First-principles data

crystal & symmetry & theory & remark & longitudinal speed of sound in a polycrystal [km/s] & transverse speed of sound in a polycrystal [km/s] & elastic Debye temperature [K] \\
\hline
Sr$_{2}$Mg$_{2}$Ag$_{4}$AlIn$_{3}$ & No. 8 & PBEsol & - & 3.725 & 1.996 & 231.5 \\
TaWGe$_{2}$Si$_{2}$ & No. 12 & PBEsol & - & 6.123 & 3.818 & 512.3 \\
HfMoC & No. 69 & PBEsol & - & 5.564 & 2.883 & 411.6 \\
Ni2PdCu3P6 & R-3 & PBEsol & - & 5.451 & 2.147 & 303.4 \\
Hf$_{6}$W$_{3}$Pd$_{2}$Au & No. 65 & PBEsol & - & 4.064 & 2.022 & 257.9 \\
MoPbO$_{2}$ & No. 12 & rVV10 & - & 3.758 & 1.589 & 210.7 \\
B$_{6}$Sb$_{5}$P & No. 157 & PET-OMat-S+D3(BJ) (machine-learned potential) & - & 6.311 & 3.945 & 507.5 \\
AlAsO$_{4}$ & No. 216 & PET-OMat-S (machine-learned potential) & - & 8.106 & 3.748 & 458.8 \\
Mg$_{2}$ZnC$_{3}$N$_{6}$ & No. 12 & PBEsol & doubtful: it relaxed to a cell whose proportions differ from the given one's by over 8% & 6.944 & 2.992 & 456.5 \\
GaAl$_{2}$As$_{3}$ & No. 20 & PBEsol & - & 5.448 & 3.096 & 361.1 \\
BaSrZn & No. 216 & PET-MAD-S 1.6 (machine-learned potential) & - & 2.003 & 0.948 & 91.42 \\
V$_{3}$NbC$_{2}$N$_{2}$ & No. 25 & PBEsol & - & 9.213 & 5.285 & 831.9 \\